Calculated properties

compound & space group & method & density of states at the Fermi level [per eV per atom] \\
\hline
NpSbSe4 & C2/m, no. 12 & r2SCAN+rVV10 & 0.47 \\
TiAu4Al & Cmmm, no. 65 & r²SCAN & 0.22 \\